First-principles data

RPBE//rev-vdW-DF2 predicts that the elementary step Mo(C6H6)(CO)3* → Mo(C6H6)(CO)2* + CO* on Mo(110) at an O precoverage of 11.4 nm⁻² (1.75 nm² surface supercell) (remark: the layer rearranges into a higher form than its reference, and a lower one may exist; the layer has a lower arrangement that the search missed) has a reverse activation barrier from the separately adsorbed products of 1.33 eV.

r2SCAN+rVV10//rev-vdW-DF2 predicts that the reaction H2* → 2 H* on Al-terminated θ-CuAl2(001) precovered with 15.7 Al per nm² (1.46 nm² surface supercell) (remark: the same calculation in rev-vdW-DF2 missed its lab check on clean surfaces' barriers; the surface itself rearranges) has a reverse activation barrier from the separately adsorbed products of 0.83 eV, an energy of the transition state relative to the gas-phase reactant of 0.58 eV and an energy of the transition state less that on the clean surface, both relative to the gas of 0.07 eV.

rev-vdW-DF2 gives the reaction SiH4* + Cl* → SiH3* + HCl* on Si-terminated C54-TiSi2(111) precovered with 10.3 Cl per nm² (1.36 nm² surface supercell) (remark: this method missed its lab check on clean surfaces' barriers; the surface itself rearranges; the layer rearranges into a lower form than its reference; an adsorbed state may be short-lived; the layer has a lower arrangement that the search missed; the layer rearranges into a higher form than its reference, and a lower one may exist; may include a further rebuilding of the surface; a lower path may have been missed; only an estimate, as no saddle converged) a reverse activation barrier from the separately adsorbed products of 1.44 eV.

RPBE//rev-vdW-DF2 gives the reaction Ni(CH2CHCH2)(Cp)* → Ni(CH2CHCH2)* + (Cp)* on Al/Ni-terminated NiAl(110) precovered with 12.8 Al per nm² (0.94 nm² surface supercell) (remark: the surface itself rearranges; DFT didn't follow the whole path) a reverse activation barrier from the separately adsorbed products of 2.89 eV.

rev-vdW-DF2 predicts that the surface reaction C2H4_ads → CH2CH_ads + H_ads on Ir(111) with 3.9 × 10¹⁴ cm⁻² of preadsorbed C (1.03 nm² surface supercell) (remark: this method missed its lab check on clean surfaces' barriers; the layer rearranges into a lower form than its reference; the search may have missed a lower arrangement of the layer) has a reverse activation barrier from the separately adsorbed products of 0.38 eV.

r2SCAN+rVV10//rev-vdW-DF2 predicts that the reaction SiH4* → SiH3* + H* on Si-terminated tetragonal MoSi2(112) precovered with 4.0 N(CH3)2 per nm² (1.24 nm² surface supercell) (remark: the same calculation in rev-vdW-DF2 missed its lab check on clean surfaces' barriers; an adsorbed state may be short-lived; the saddle has no imaginary mode on a rigid slab) has a reverse activation barrier from the separately adsorbed products of 1.34 eV.

r2SCAN+rVV10//rev-vdW-DF2 predicts that RuH2(PF3)4* → RuH2(PF3)3* + PF3* on CO-precovered Ru(0001) (5.7 CO/nm²) (1.59 nm² surface supercell) (remark: the same calculation in rev-vdW-DF2 missed its lab check on clean surfaces' barriers; further bonds break past the saddle) has a reverse activation barrier from the separately adsorbed products of 1.64 eV and an energy of the transition state relative to the gas-phase reactant of -2.52 eV.

rev-vdW-DF2 predicts that H2 dissociation (H2* → 2 H*) on Rh(111) with 2.5 preadsorbed Cp ligands per nm² (1.57 nm² surface supercell) (remark: this method missed its lab check on clean surfaces' barriers; the top lies below the separated reactants or products) has a reverse activation barrier from the separately adsorbed products of 0.67 eV and an energy of the transition state relative to the gas-phase reactant of -0.24 eV.